First-principles data

Cr$_{5}$As$_{4}$ (I4/m) by r2SCAN -> Drude plasma frequency 2.27 eV, rms electron group velocity at E$_{F}$ 2.95 ×10⁵ m/s, electrical resistivity times electron MFP 30.5 ×10⁻¹⁶ Ω m², lowest free-carrier plasma energy 0.86 eV, plasma frequency along the direction where it is highest 3.74 eV, resistivity × MFP along the best axis 11.8 ×10⁻¹⁶ Ω m²
SrFeAl11 (C2/m) by r2SCAN -> d(log moment)/d(log volume) 2.09, bulk modulus (K) 74.9 GPa